According to r2SCAN, an O atom (bonded to 2 Ga and 1 Zn; 2.70 Å from the defect) at an O vacancy holding one H (charge +1; as H on metal; the missing O was bonded to 2 In, 1 Ga and 1 Zn; nearest metals In at 2.0 Å, Zn at 2.2 Å, In at 2.8 Å, Ga at 3.3 Å and Ga at 3.5 Å) in a-InGaZnO4 (cooling rate 270 K/ps) (remark: such values missed their lab check; a learned potential made the glass; includes a lasting rearrangement of the glass) has a quadrupole coupling C_Q of ¹⁷O of 5.19 MHz and a field-gradient asymmetry η of 0.39.